{"compound": "ReAl6", "space_group": "Cmcm", "system": "Re self-interstitial", "method": "PBEsol + transition-state theory with r2SCAN vibrations", "remark": "the same calculation in r2SCAN missed its lab check on diffusion in compounds; a lower path may exist", "log10 of the defect diffusion coefficient along the c axis in cm²/s at 300 °C": -17.1}
{"compound": "Si atom adsorbed on the Mo/Si-terminated C11b-MoSi2(110) surface", "system": "ideal, unreconstructed surface", "method": "RPBE + transition-state theory with r2SCAN vibrations", "remark": "the same calculation in r2SCAN missed its lab check on pure metals' adatoms; this ideal face wouldn't be stable in equilibrium", "log10 of the defect diffusion coefficient along [-110] in cm²/s at 300 °C": -8.2}
{"compound": "the Si adatom on Si/W-terminated C11b WSi2(103)", "system": "ideal cut", "method": "PBEsol + transition-state theory with r2SCAN vibrations", "remark": "the same calculation in r2SCAN missed its lab check on pure metals' adatoms; this ideal face wouldn't be stable in equilibrium", "log₁₀(D_⊥ / cm² s⁻¹) of the defect at 300 °C, perpendicular to [010]": -9.4}
{"compound": "silicon vacancy on the silicon-terminated (001) face of PdSi in the MnP structure", "system": "lowest-energy termination, no surface reconstruction", "method": "RPBE + transition-state theory with r2SCAN vibrations", "remark": "the same calculation in r2SCAN missed its lab check on pure metals' adatoms; its lowest form is 2 × Si vacancy plus Si adatom; a lower path may exist; a lower form of the defect may exist; may depend on the cell's size; may not be converged with the cell's size; this ideal face wouldn't be stable in equilibrium", "log10 of the defect diffusion coefficient along [010] in cm²/s at 300 °C": -11.4}
{"compound": "the Al vacancy on Al/Ru-terminated Os2Al3-type Ru2Al3(110)", "system": "ideal cut", "method": "PBEsol + transition-state theory with r2SCAN vibrations", "remark": "the same calculation in r2SCAN missed its lab check on pure metals' adatoms; its lowest form is Ru vacancy plus Ru on Al's site; this ideal face wouldn't be stable in equilibrium; uses lower magnetic states in which it wasn't relaxed", "log₁₀(D_⊥ / cm² s⁻¹) of the defect at 300 °C, perpendicular to [-110]": -15.6, "log₁₀ δD (surface mass transport, cm³/s, 100 °C, across [-110], stoichiometric)": -51.8, "log₁₀ δD (surface mass transport, cm³/s, 300 °C, across [-110], stoichiometric)": -36.7, "log₁₀ δD (surface mass transport, cm³/s, 400 °C, across [-110], stoichiometric)": -32.5}
{"compound": "IrAl3", "space_group": "P63/mmc", "system": "Ir monovacancy", "method": "PBEsol + transition-state theory with r2SCAN vibrations", "remark": "the same calculation in r2SCAN missed its lab check on diffusion in compounds; a lower path may exist; may depend on the cell's size; may not be converged with the cell's size; the crystal distorts easily, so it may depend on the cell", "log₁₀(D_d / cm² s⁻¹) of the defect itself at 300 °C, perpendicular to the c axis": -26.6}
{"compound": "AlRe2", "space_group": "I4/mmm", "system": "Al self-interstitial", "method": "PBEsol + transition-state theory with r2SCAN vibrations", "remark": "the same calculation in r2SCAN missed its lab check on diffusion in compounds; a lower path may exist", "log₁₀(D_d / cm² s⁻¹) of the defect itself at 300 °C, perpendicular to the c axis": -3.8}
{"compound": "silicon vacancy on the silicon-terminated (101) face of LaSi2 in the ThSi2 structure", "system": "topmost atoms moved to the most favorable positions found, as-cut periodicity retained", "method": "PBEsol + transition-state theory with r2SCAN vibrations", "remark": "the same calculation in r2SCAN missed its lab check on pure metals' adatoms; a lower path may exist; this form of the face wouldn't be stable in equilibrium", "log₁₀(D_⊥ / cm² s⁻¹) of the defect at 300 °C, perpendicular to [010]": -15.8, "log₁₀ δD (surface mass transport, cm³/s, 100 °C, across [010], stoichiometric)": -35.3, "log₁₀ δD (surface mass transport, cm³/s, 300 °C, across [010], stoichiometric)": -26.4, "log₁₀ δD (surface mass transport, cm³/s, 400 °C, across [010], stoichiometric)": -24.0}
{"compound": "Al3Y", "space_group": "P63/mmc", "system": "Al on Y's site paired with one Y vacancy", "method": "RPBE + transition-state theory with r2SCAN vibrations", "remark": "the same calculation in r2SCAN missed its lab check on diffusion in compounds", "log10 of the defect diffusion coefficient along the c axis in cm²/s at 300 °C": -23.4}
{"compound": "Al3Hf", "space_group": "I4/mmm", "system": "interstitial Hf, D022 structure", "method": "PBEsol + transition-state theory with r2SCAN vibrations", "remark": "the same calculation in r2SCAN missed its lab check on diffusion in compounds; its lowest form is Hf on Al's site plus Al interstitial; a lower path may exist", "log10 of the defect diffusion coefficient along the c axis in cm²/s at 300 °C": -23.8}